Relaxed structures from a DFT study of Al substituting for Hf at the (100) twin boundary in monoclinic HfO2

They can include metastable forms and reference structures, such as a clean host or a free molecule. Learned potentials proposed many of the starting structures, and made any amorphous part.

A periodic cell (AlHf95O192, charge -1), relaxed in r2SCAN:
288
Lattice="10.3634 5.2949 0 0 10.5898 0 0 0 30.2967" pbc="T T T"
O 1.325 1.291 0.277
O 1.294 3.941 0.271
O 6.47 3.938 0.273
O 1.319 6.587 0.271
O 6.505 6.583 0.276
O 1.289 9.236 0.276
O 6.481 9.23 0.268
O 6.502 11.886 0.26
Hf 2.821 2.642 1.147
Hf 4.974 5.287 1.149
Hf 2.815 7.939 1.146
Hf 4.987 10.586 1.145
Hf 10.164 5.298 1.175
Hf 8.014 7.929 1.162
Hf 10.168 10.58 1.156
Hf 7.984 13.228 1.166
O 3.498 4.331 2.217
O 4.311 6.994 2.197
O 9.51 6.999 2.216
O 3.474 9.647 2.16
O 8.677 9.639 2.197
O 4.316 12.297 2.182
O 9.5 12.296 2.195
O 8.66 14.944 2.201
O 6.118 10.566 2.831
O 1.718 2.609 2.874
O 0.897 5.246 2.89
O 6.072 5.254 2.874
O 1.732 7.901 2.877
O 6.906 7.896 2.88
O 0.89 10.546 2.913
O 6.898 13.198 2.89
Hf 7.559 4.345 3.938
Hf 0.241 7.004 3.928
Hf 5.411 6.984 3.94
Hf 2.42 9.668 3.946
Hf 7.556 9.656 3.93
Hf 0.287 1.697 3.993
Hf 2.387 4.301 3.966
Hf 5.349 12.271 3.97
O 4.021 10.765 4.6
O 3.87 5.569 4.799
O 9.072 5.637 4.799
O 3.905 8.209 4.809
O 9.121 8.283 4.802
O 9.048 10.933 4.788
O 9.112 13.581 4.79
O 3.835 2.857 4.889
O 1.343 5.775 5.323
O 6.537 5.773 5.317
O 1.258 8.44 5.319
O 6.425 8.433 5.3
O 6.546 11.077 5.314
O 6.411 13.723 5.309
O 1.266 3.124 5.378
O 1.512 11.148 5.352
Hf 4.907 9.733 6.143
Hf 4.923 4.352 6.196
Hf 2.807 7.042 6.192
Hf 7.987 7.075 6.172
Hf 10.145 9.709 6.181
Hf 7.998 12.366 6.163
Hf 10.175 15.027 6.18
Al 2.716 1.935 6.347
O 4.187 11.511 7.111
O 3.409 3.509 7.234
O 4.296 6.141 7.229
O 9.493 6.191 7.219
O 3.451 8.796 7.228
O 8.612 8.841 7.218
O 9.486 11.48 7.224
O 8.648 14.135 7.211
O 1.708 1.799 7.899
O 0.831 4.428 7.946
O 6.028 4.413 7.932
O 1.71 7.067 7.934
O 6.884 7.083 7.916
O 0.856 9.723 7.937
O 6.011 9.755 7.895
O 6.883 12.383 7.896
Hf 5.319 11.496 8.847
Hf 0.23 0.905 8.941
Hf 7.517 8.848 8.944
Hf 2.349 3.528 8.964
Hf 0.2 6.181 8.965
Hf 5.387 6.175 8.955
Hf 2.362 8.826 8.956
Hf 7.549 14.124 8.95
O 3.901 2.171 9.832
O 3.83 4.818 9.838
O 9.013 4.822 9.834
O 3.918 7.465 9.835
O 9.095 7.476 9.826
O 3.824 10.118 9.822
O 8.994 10.118 9.834
O 9.089 12.762 9.829
O 6.43 7.619 10.35
O 6.471 10.274 10.322
O 6.418 12.913 10.331
O 1.241 2.313 10.358
O 1.311 4.966 10.367
O 6.502 4.969 10.353
O 1.243 7.612 10.359
O 1.319 10.26 10.36
Hf 4.954 3.593 11.206
Hf 2.797 6.245 11.215
Hf 7.983 6.25 11.203
Hf 4.956 8.905 11.203
Hf 10.123 8.897 11.209
Hf 2.795 11.537 11.212
Hf 7.947 11.542 11.193
Hf 10.13 14.192 11.211
O 3.451 2.697 12.27
O 4.298 5.345 12.271
O 9.478 5.347 12.272
O 3.451 7.996 12.268
O 8.632 7.99 12.272
O 4.292 10.637 12.273
O 9.464 10.643 12.266
O 8.622 13.29 12.262
O 1.703 0.94 12.959
O 0.858 3.587 12.955
O 6.044 3.586 12.955
O 1.704 6.234 12.958
O 6.885 6.236 12.953
O 0.859 8.88 12.959
O 6.049 8.887 12.95
O 6.875 11.533 12.95
Hf 2.364 2.654 14.003
Hf 0.195 5.301 13.996
Hf 5.385 5.299 14.002
Hf 2.367 7.949 14.003
Hf 7.546 7.946 14.004
Hf 0.202 10.595 14.005
Hf 5.382 10.594 14.005
Hf 7.548 13.242 14.001
O 3.861 4.003 14.877
O 3.89 6.651 14.877
O 9.072 6.651 14.879
O 3.861 9.298 14.878
O 9.041 9.298 14.877
O 3.889 11.947 14.878
O 9.07 11.946 14.876
O 9.043 14.592 14.877
O 1.301 1.355 15.416
O 1.269 4.003 15.412
O 6.453 4 15.413
O 1.299 6.65 15.414
O 6.482 6.648 15.414
O 1.271 9.298 15.416
O 6.451 9.295 15.413
O 6.482 11.942 15.413
Hf 4.96 2.65 16.273
Hf 2.793 5.298 16.27
Hf 7.977 5.297 16.273
Hf 4.959 7.944 16.274
Hf 10.142 7.946 16.273
Hf 2.794 10.594 16.273
Hf 7.976 10.592 16.273
Hf 10.143 13.239 16.273
O 3.462 3.582 17.333
O 4.294 6.229 17.334
O 9.477 6.229 17.334
O 3.462 8.878 17.334
O 8.643 8.877 17.334
O 4.296 11.524 17.334
O 9.476 11.524 17.333
O 8.644 14.172 17.334
O 0.862 2.689 18.022
O 1.715 5.335 18.021
O 6.897 5.335 18.021
O 0.862 7.984 18.021
O 6.044 7.983 18.021
O 1.716 10.631 18.022
O 6.896 10.63 18.021
O 6.044 13.278 18.021
Hf 0.211 0.939 19.067
Hf 2.37 3.585 19.068
Hf 0.211 6.233 19.067
Hf 5.393 6.233 19.067
Hf 2.369 8.88 19.069
Hf 7.551 8.88 19.069
Hf 5.393 11.528 19.067
Hf 7.551 14.175 19.068
O 3.843 2.301 19.941
O 3.922 4.948 19.939
O 9.104 4.948 19.94
O 3.843 7.596 19.941
O 9.025 7.596 19.942
O 3.922 10.243 19.94
O 9.104 10.243 19.939
O 9.025 12.891 19.941
O 1.332 2.156 20.458
O 1.253 4.804 20.459
O 6.435 4.804 20.459
O 1.331 7.451 20.458
O 6.513 7.45 20.458
O 1.253 10.099 20.46
O 6.435 10.099 20.459
O 6.513 12.745 20.458
Hf 4.964 3.518 21.332
Hf 2.806 6.166 21.331
Hf 7.987 6.166 21.331
Hf 4.963 8.813 21.332
Hf 10.146 8.813 21.332
Hf 2.806 11.461 21.331
Hf 7.988 11.461 21.331
Hf 10.145 14.108 21.332
O 3.455 4.413 22.372
O 8.637 4.413 22.372
O 4.317 7.06 22.372
O 9.499 7.06 22.372
O 3.455 9.708 22.372
O 8.637 9.708 22.372
O 4.317 12.355 22.372
O 9.499 12.355 22.372
O 0.867 3.527 23.074
O 6.049 3.526 23.073
O 1.726 6.173 23.074
O 6.907 6.173 23.074
O 0.868 8.821 23.074
O 6.049 8.821 23.073
O 1.725 11.468 23.074
O 6.907 11.468 23.073
Hf 0.218 1.773 24.122
Hf 2.377 4.421 24.122
Hf 7.559 4.421 24.122
Hf 0.219 7.069 24.121
Hf 5.4 7.069 24.122
Hf 2.377 9.716 24.123
Hf 7.559 9.715 24.122
Hf 5.4 12.364 24.121
O 3.853 3.137 24.986
O 3.927 5.784 24.986
O 9.109 5.783 24.987
O 3.852 8.432 24.987
O 9.035 8.431 24.988
O 3.927 11.079 24.985
O 9.11 11.077 24.985
O 9.035 13.726 24.988
O 1.341 2.991 25.504
O 1.259 5.639 25.506
O 6.441 5.639 25.506
O 1.341 8.286 25.505
O 6.524 8.285 25.503
O 1.258 10.934 25.506
O 6.441 10.934 25.505
O 6.522 13.581 25.504
Hf 2.813 1.706 26.385
Hf 4.971 4.355 26.386
Hf 2.813 7.004 26.386
Hf 7.996 7.001 26.386
Hf 4.972 9.648 26.387
Hf 10.153 9.648 26.385
Hf 7.996 12.296 26.384
Hf 10.153 14.943 26.388
O 4.321 2.605 27.423
O 3.464 5.252 27.424
O 8.648 5.251 27.427
O 4.327 7.895 27.422
O 9.505 7.897 27.426
O 3.463 10.544 27.422
O 8.65 10.546 27.424
O 9.501 13.194 27.427
O 1.718 1.708 28.113
O 0.889 4.355 28.111
O 6.072 4.358 28.113
O 1.716 7.007 28.114
O 6.905 7.003 28.115
O 0.887 9.652 28.114
O 6.074 9.651 28.109
O 6.899 12.297 28.107
Hf 0.223 2.642 29.181
Hf 2.385 5.293 29.177
Hf 7.572 5.288 29.186
Hf 0.215 7.941 29.186
Hf 5.409 7.937 29.18
Hf 2.388 10.582 29.181
Hf 7.573 10.583 29.181
Hf 5.405 13.232 29.176
O 3.878 3.94 30.035
O 3.914 6.583 30.031
O 9.098 6.583 30.042
O 3.883 9.229 30.012
O 9.069 9.231 30.033
O 3.913 11.882 30.022
O 9.092 11.877 30.037
O 9.06 14.529 30.041

A periodic cell (AlHf95O192, charge -1), relaxed in r2SCAN:
288
Lattice="10.3634 5.2949 0 0 10.5898 0 0 0 30.2967" pbc="T T T"
O 1.289 1.287 0.268
O 1.267 3.943 0.26
O 6.445 3.938 0.277
O 1.3 6.585 0.273
O 6.475 6.589 0.271
O 1.264 9.23 0.276
O 6.45 9.234 0.271
O 6.481 11.883 0.276
Hf 2.782 2.643 1.145
Hf 4.949 5.289 1.147
Hf 2.795 7.934 1.149
Hf 4.955 10.586 1.146
Hf 10.119 5.281 1.162
Hf 7.965 7.933 1.156
Hf 10.149 10.581 1.166
Hf 7.969 13.241 1.175
O 3.453 4.355 2.182
O 4.271 6.979 2.217
O 9.456 6.992 2.197
O 3.459 9.641 2.197
O 8.632 9.648 2.195
O 4.295 12.295 2.16
O 9.473 12.297 2.201
O 8.623 14.941 2.216
O 1.651 2.623 2.831
O 0.871 5.256 2.89
O 6.052 5.256 2.874
O 1.697 7.902 2.874
O 6.873 7.894 2.89
O 0.864 10.543 2.881
O 6.037 10.548 2.877
O 6.879 13.194 2.913
Hf 0.213 1.714 3.93
Hf 0.21 6.992 3.938
Hf 2.359 9.631 3.94
Hf 7.528 9.651 3.928
Hf 5.35 12.315 3.946
Hf 2.421 4.329 3.97
Hf 7.482 4.345 3.993
Hf 5.383 6.949 3.966
O 3.748 2.823 4.6
O 9.012 5.636 4.802
O 3.899 8.216 4.799
O 9.085 8.286 4.788
O 3.865 10.856 4.809
O 9.021 10.934 4.79
O 9.061 13.579 4.799
O 3.935 5.505 4.889
O 1.223 3.134 5.314
O 1.358 5.781 5.309
O 1.232 8.42 5.317
O 6.427 8.422 5.323
O 1.344 11.08 5.3
O 6.511 11.088 5.319
O 6.258 3.205 5.352
O 6.504 5.772 5.378
Hf 2.863 1.79 6.143
Hf 2.847 6.999 6.196
Hf 7.988 7.062 6.181
Hf 4.963 9.69 6.192
Hf 10.134 9.719 6.163
Hf 7.958 12.379 6.18
Hf 10.146 15.017 6.172
Al 5.053 4.582 6.347
O 3.583 3.569 7.111
O 4.361 6.156 7.234
O 9.521 6.194 7.218
O 3.473 8.788 7.229
O 8.647 8.832 7.224
O 4.318 11.444 7.228
O 9.485 11.487 7.211
O 8.64 14.133 7.219
O 1.759 1.813 7.895
O 0.887 4.441 7.896
O 6.061 4.447 7.899
O 1.741 7.061 7.932
O 6.939 7.076 7.946
O 0.885 9.73 7.916
O 6.06 9.714 7.934
O 6.914 12.37 7.936
Hf 2.451 3.554 8.847
Hf 0.252 0.905 8.944
Hf 7.539 14.142 8.941
Hf 0.221 6.181 8.95
Hf 5.421 6.175 8.964
Hf 2.382 8.822 8.955
Hf 7.57 8.828 8.965
Hf 5.407 11.473 8.956
O 3.946 2.176 9.822
O 3.869 4.819 9.832
O 9.038 4.829 9.826
O 3.94 7.465 9.838
O 9.139 7.47 9.834
O 3.851 10.113 9.835
O 9.044 10.115 9.829
O 9.12 12.764 9.834
O 1.299 2.332 10.322
O 1.351 4.971 10.331
O 1.34 10.266 10.35
O 6.529 4.96 10.358
O 1.268 7.616 10.353
O 6.458 7.614 10.367
O 6.526 10.259 10.359
O 6.451 12.907 10.36
Hf 4.975 3.595 11.212
Hf 2.815 6.24 11.206
Hf 8.01 6.249 11.209
Hf 4.973 8.893 11.215
Hf 10.186 8.895 11.193
Hf 8.003 11.544 11.211
Hf 2.814 11.553 11.203
Hf 10.15 14.192 11.203
O 3.478 2.695 12.272
O 4.319 5.345 12.27
O 9.501 5.343 12.272
O 3.471 7.992 12.271
O 8.669 7.996 12.266
O 4.319 10.643 12.268
O 9.511 10.642 12.262
O 8.655 13.289 12.272
O 1.72 0.944 12.95
O 0.895 3.59 12.95
O 6.067 3.587 12.959
O 1.726 6.234 12.955
O 6.912 6.234 12.955
O 0.885 8.883 12.953
O 6.066 8.881 12.958
O 6.911 11.528 12.959
Hf 2.387 2.651 14.005
Hf 0.221 5.299 14.001
Hf 5.405 5.302 14.003
Hf 2.385 7.947 14.002
Hf 7.574 7.948 13.996
Hf 0.224 10.593 14.004
Hf 5.403 10.596 14.003
Hf 7.568 13.243 14.005
O 3.88 4.004 14.878
O 3.909 6.651 14.877
O 9.092 6.65 14.877
O 3.879 9.299 14.877
O 9.063 9.298 14.876
O 3.909 11.945 14.878
O 9.09 11.944 14.877
O 9.061 14.593 14.879
O 1.319 1.353 15.413
O 1.288 3.999 15.413
O 6.469 4.003 15.416
O 1.317 6.648 15.413
O 6.501 6.651 15.412
O 1.287 9.295 15.414
O 6.471 9.297 15.414
O 6.499 11.945 15.416
Hf 4.975 2.651 16.273
Hf 2.809 5.298 16.273
Hf 7.991 5.298 16.273
Hf 4.977 7.945 16.27
Hf 10.157 7.945 16.273
Hf 2.81 10.591 16.274
Hf 7.99 10.592 16.273
Hf 10.156 13.239 16.273
O 3.474 3.582 17.334
O 4.308 6.229 17.333
O 9.49 6.23 17.334
O 3.475 8.876 17.334
O 8.656 8.877 17.333
O 4.307 11.525 17.334
O 9.489 11.525 17.334
O 8.656 14.172 17.334
O 0.873 2.687 18.021
O 1.725 5.336 18.021
O 6.908 5.337 18.022
O 0.873 7.982 18.021
O 6.055 7.983 18.021
O 1.726 10.63 18.021
O 6.907 10.631 18.021
O 6.054 13.278 18.022
Hf 0.219 0.938 19.069
Hf 2.377 3.586 19.067
Hf 0.218 6.232 19.068
Hf 5.4 6.233 19.068
Hf 2.377 8.88 19.067
Hf 7.559 8.88 19.067
Hf 5.4 11.527 19.069
Hf 7.559 14.176 19.067
O 3.848 2.3 19.94
O 3.926 4.949 19.941
O 9.108 4.949 19.942
O 3.848 7.595 19.939
O 9.029 7.595 19.939
O 3.926 10.244 19.941
O 9.108 10.243 19.941
O 9.03 12.89 19.94
O 1.335 2.156 20.459
O 1.256 4.803 20.458
O 6.438 4.803 20.458
O 1.335 7.451 20.459
O 6.516 7.452 20.459
O 1.256 10.098 20.458
O 6.438 10.098 20.458
O 6.516 12.746 20.46
Hf 4.964 3.519 21.331
Hf 2.806 6.166 21.332
Hf 7.987 6.166 21.332
Hf 4.963 8.814 21.331
Hf 10.145 8.814 21.331
Hf 2.806 11.461 21.332
Hf 7.988 11.46 21.332
Hf 10.146 14.108 21.331
O 3.452 4.412 22.372
O 8.634 4.412 22.372
O 4.314 7.061 22.372
O 9.496 7.06 22.372
O 3.452 9.707 22.372
O 8.634 9.707 22.372
O 4.315 12.355 22.372
O 9.496 12.355 22.372
O 1.72 0.879 23.073
O 0.863 3.526 23.073
O 6.044 3.526 23.074
O 1.72 6.174 23.073
O 6.902 6.174 23.074
O 0.863 8.82 23.074
O 6.044 8.821 23.074
O 6.902 11.469 23.074
Hf 0.211 1.773 24.122
Hf 2.369 4.421 24.121
Hf 7.551 4.421 24.122
Hf 0.211 7.068 24.122
Hf 5.392 7.068 24.122
Hf 2.369 9.716 24.122
Hf 7.551 9.716 24.121
Hf 5.393 12.363 24.123
O 3.842 3.137 24.985
O 3.917 5.785 24.986
O 9.098 5.784 24.988
O 3.842 8.431 24.986
O 9.023 8.43 24.985
O 3.917 11.079 24.987
O 9.098 11.079 24.988
O 9.024 13.725 24.987
O 1.329 2.991 25.505
O 1.247 5.639 25.504
O 6.428 5.638 25.504
O 1.329 8.287 25.506
O 6.51 8.287 25.506
O 1.246 10.933 25.503
O 6.429 10.934 25.505
O 6.511 13.582 25.506
Hf 2.798 1.706 26.387
Hf 4.956 4.354 26.385
Hf 2.798 7.002 26.386
Hf 7.979 7.001 26.385
Hf 10.137 9.649 26.384
Hf 4.956 9.651 26.386
Hf 7.98 12.296 26.388
Hf 10.137 14.943 26.386
O 4.306 2.602 27.422
O 8.628 5.25 27.426
O 3.449 5.252 27.423
O 4.305 7.899 27.424
O 9.483 7.899 27.424
O 3.443 10.542 27.422
O 8.632 10.546 27.427
O 9.485 13.194 27.427
O 1.695 1.709 28.109
O 0.871 4.355 28.107
O 6.051 4.356 28.113
O 1.698 7.006 28.113
O 6.88 7.003 28.111
O 0.865 9.651 28.115
O 6.053 9.655 28.114
O 6.882 12.299 28.114
Hf 0.196 2.641 29.181
Hf 2.364 5.29 29.176
Hf 7.546 5.289 29.181
Hf 0.198 7.936 29.186
Hf 5.385 7.941 29.177
Hf 2.361 10.585 29.18
Hf 7.555 10.589 29.186
Hf 5.382 13.23 29.181
O 3.857 3.94 30.022
O 3.891 6.588 30.035
O 9.064 6.583 30.033
O 3.856 9.23 30.031
O 9.041 9.229 30.037
O 3.887 11.877 30.012
O 9.073 11.882 30.041
O 9.034 14.526 30.042

A periodic cell (AlHf95O192, charge -1), relaxed in r2SCAN:
288
Lattice="10.3634 5.2949 0 0 10.5898 0 0 0 30.2967" pbc="T T T"
O 1.318 1.292 0.272
O 1.289 3.939 0.271
O 6.47 3.94 0.27
O 1.318 6.588 0.271
O 6.499 6.588 0.271
O 1.288 9.234 0.271
O 6.472 9.235 0.273
O 6.501 11.883 0.272
Hf 2.814 2.641 1.146
Hf 4.977 5.29 1.143
Hf 10.157 5.291 1.147
Hf 2.812 7.937 1.146
Hf 7.994 7.939 1.148
Hf 10.16 10.587 1.144
Hf 7.996 13.235 1.145
Hf 4.983 10.585 1.152
O 3.476 4.356 2.189
O 4.319 7.005 2.19
O 9.498 7.004 2.194
O 8.667 9.648 2.199
O 3.475 9.652 2.191
O 4.321 12.299 2.194
O 9.493 12.294 2.199
O 8.657 14.945 2.196
O 1.728 2.598 2.879
O 0.887 5.248 2.876
O 6.064 5.244 2.876
O 1.728 7.89 2.881
O 6.92 7.891 2.886
O 0.88 10.541 2.877
O 6.078 10.537 2.883
O 6.91 13.19 2.877
Hf 0.224 1.703 3.942
Hf 2.384 4.348 3.937
Hf 7.559 4.341 3.946
Hf 0.223 6.98 3.946
Hf 5.412 6.989 3.938
Hf 2.382 9.64 3.934
Hf 5.419 12.284 3.94
Hf 7.595 9.638 3.955
O 3.938 2.983 4.791
O 3.86 5.626 4.788
O 9.04 5.622 4.796
O 3.935 8.274 4.79
O 9.124 8.268 4.818
O 3.868 10.919 4.781
O 9.071 10.906 4.827
O 9.112 13.562 4.799
O 1.278 3.125 5.317
O 1.355 5.767 5.326
O 6.529 5.769 5.315
O 1.26 8.42 5.314
O 6.453 8.418 5.319
O 1.349 11.068 5.311
O 6.548 11.063 5.315
O 6.448 13.704 5.323
Hf 2.83 1.768 6.185
Hf 4.948 4.391 6.208
Hf 2.817 7.06 6.192
Hf 7.993 7.057 6.198
Hf 4.979 9.705 6.184
Hf 8.025 12.333 6.205
Hf 10.155 15.005 6.193
Hf 10.223 9.685 6.302
O 3.47 3.496 7.249
O 4.323 6.163 7.212
O 9.514 6.177 7.217
O 3.469 8.819 7.215
O 4.348 11.457 7.203
O 8.658 14.097 7.233
O 8.659 8.797 7.253
O 9.531 11.425 7.253
O 1.77 1.787 7.915
O 6.049 4.4 7.93
O 6.895 7.046 7.938
O 1.727 7.089 7.92
O 0.882 9.745 7.92
O 6.056 9.701 7.924
O 6.93 12.339 7.931
O 0.992 4.374 8.038
Al 2.462 3.361 8.802
Hf 0.256 0.944 8.952
Hf 0.272 6.153 9.006
Hf 5.367 6.154 8.969
Hf 2.372 8.843 8.957
Hf 7.544 8.815 8.985
Hf 5.398 11.471 8.968
Hf 7.555 14.105 8.977
O 3.913 2.171 9.771
O 3.667 4.738 9.797
O 9.005 4.818 9.832
O 3.921 7.445 9.83
O 9.131 7.457 9.84
O 3.836 10.111 9.825
O 8.996 10.104 9.835
O 9.117 12.748 9.848
O 1.344 2.438 10.26
O 6.47 4.954 10.35
O 1.274 7.677 10.34
O 6.421 12.897 10.347
O 6.43 7.599 10.359
O 6.495 10.247 10.36
O 1.309 10.317 10.35
O 1.157 5.12 10.549
Hf 4.891 3.598 11.155
Hf 2.759 6.218 11.203
Hf 7.983 6.246 11.211
Hf 4.937 8.882 11.22
Hf 10.194 8.909 11.179
Hf 7.986 11.525 11.219
Hf 2.792 11.584 11.183
Hf 10.131 14.197 11.209
O 4.288 5.339 12.236
O 3.461 2.687 12.275
O 9.47 5.337 12.274
O 3.447 7.985 12.272
O 8.644 7.982 12.259
O 4.282 10.639 12.259
O 9.424 10.615 12.317
O 8.636 13.285 12.268
O 1.681 0.964 12.931
O 6.032 3.591 12.932
O 6.882 6.237 12.947
O 0.863 3.589 12.967
O 1.705 6.238 12.989
O 0.868 8.892 12.952
O 6.042 8.885 12.953
O 6.865 11.541 12.951
Hf 2.358 2.654 14.002
Hf 0.192 5.3 14.004
Hf 5.378 5.292 13.974
Hf 2.364 7.947 14.003
Hf 7.559 7.952 13.983
Hf 0.204 10.599 13.999
Hf 5.374 10.6 13.992
Hf 7.528 13.252 13.986
O 3.854 4.005 14.872
O 3.89 6.65 14.873
O 9.073 6.653 14.875
O 3.86 9.299 14.878
O 9.04 9.295 14.889
O 3.884 11.944 14.877
O 9.062 11.951 14.881
O 9.037 14.598 14.873
O 1.3 1.355 15.41
O 1.266 4.003 15.424
O 6.444 4.007 15.404
O 1.296 6.656 15.433
O 6.482 6.651 15.404
O 1.265 9.303 15.414
O 6.45 9.304 15.409
O 6.474 11.95 15.412
Hf 4.955 2.654 16.265
Hf 2.791 5.303 16.264
Hf 7.97 5.302 16.259
Hf 4.964 7.944 16.259
Hf 10.137 7.948 16.27
Hf 2.794 10.592 16.268
Hf 7.969 10.597 16.265
Hf 10.133 13.243 16.265
O 3.46 3.587 17.332
O 4.292 6.234 17.331
O 9.471 6.232 17.333
O 3.462 8.878 17.332
O 8.643 8.883 17.338
O 4.289 11.53 17.334
O 9.468 11.53 17.336
O 8.637 14.177 17.331
O 0.858 2.691 18.022
O 1.715 5.341 18.024
O 6.894 5.339 18.018
O 0.852 7.991 18.024
O 6.041 7.987 18.018
O 1.714 10.634 18.021
O 6.893 10.634 18.021
O 6.037 13.283 18.019
Hf 0.208 0.941 19.06
Hf 2.366 3.59 19.061
Hf 0.207 6.237 19.059
Hf 5.389 6.237 19.058
Hf 2.365 8.882 19.059
Hf 7.547 8.884 19.061
Hf 5.389 11.532 19.06
Hf 7.546 14.18 19.059
O 3.837 2.305 19.941
O 3.92 4.951 19.94
O 9.101 4.951 19.939
O 3.838 7.599 19.941
O 9.02 7.599 19.942
O 3.92 10.246 19.939
O 9.101 10.246 19.941
O 9.018 12.895 19.942
O 1.326 2.158 20.459
O 1.251 4.806 20.461
O 6.433 4.808 20.459
O 1.326 7.454 20.459
O 6.507 7.454 20.457
O 1.251 10.102 20.459
O 6.432 10.103 20.461
O 6.507 12.749 20.457
Hf 4.96 3.522 21.324
Hf 2.802 6.17 21.323
Hf 7.983 6.17 21.323
Hf 4.96 8.817 21.324
Hf 10.142 8.817 21.324
Hf 2.802 11.465 21.323
Hf 7.984 11.465 21.323
Hf 10.142 14.111 21.324
O 3.453 4.417 22.372
O 8.635 4.417 22.371
O 4.311 7.064 22.372
O 9.493 7.064 22.372
O 3.453 9.712 22.372
O 8.635 9.712 22.372
O 4.311 12.359 22.372
O 9.493 12.359 22.372
O 1.724 0.883 23.074
O 0.862 3.531 23.074
O 6.043 3.531 23.073
O 1.724 6.178 23.074
O 6.905 6.178 23.073
O 0.862 8.826 23.073
O 6.043 8.826 23.073
O 6.905 11.473 23.074
Hf 0.215 1.778 24.113
Hf 2.373 4.424 24.114
Hf 7.555 4.424 24.114
Hf 0.215 7.072 24.113
Hf 5.397 7.072 24.113
Hf 2.373 9.719 24.114
Hf 7.554 9.719 24.114
Hf 5.396 12.367 24.113
O 3.847 3.14 24.987
O 3.925 5.787 24.986
O 9.107 5.787 24.986
O 3.847 8.435 24.988
O 9.029 8.435 24.988
O 3.925 11.081 24.986
O 9.107 11.082 24.986
O 9.029 13.73 24.987
O 1.335 2.994 25.505
O 1.257 5.643 25.506
O 6.439 5.643 25.505
O 1.335 8.289 25.504
O 6.517 8.289 25.504
O 1.257 10.938 25.506
O 6.438 10.938 25.506
O 6.517 13.584 25.504
Hf 2.809 1.71 26.378
Hf 4.968 4.357 26.378
Hf 2.809 7.005 26.377
Hf 7.991 7.006 26.377
Hf 4.968 9.652 26.378
Hf 10.149 9.652 26.378
Hf 7.991 12.3 26.377
Hf 10.15 14.948 26.378
O 4.317 2.606 27.424
O 3.463 5.255 27.423
O 8.645 5.256 27.424
O 4.316 7.902 27.424
O 9.498 7.902 27.425
O 3.464 10.55 27.424
O 8.646 10.551 27.424
O 9.498 13.197 27.424
O 1.717 1.714 28.113
O 0.883 4.361 28.112
O 6.065 4.361 28.111
O 1.716 7.008 28.111
O 6.898 7.008 28.111
O 0.884 9.657 28.111
O 6.066 9.656 28.112
O 6.899 12.303 28.111
Hf 0.218 2.646 29.173
Hf 2.384 5.292 29.172
Hf 7.565 5.294 29.172
Hf 0.219 7.942 29.171
Hf 5.399 7.941 29.173
Hf 2.386 10.588 29.175
Hf 7.566 10.588 29.173
Hf 5.4 13.235 29.172
O 3.878 3.941 30.029
O 3.908 6.588 30.03
O 9.089 6.59 30.032
O 3.88 9.236 30.032
O 9.06 9.239 30.033
O 3.91 11.882 30.033
O 9.091 11.885 30.032
O 9.06 14.533 30.031
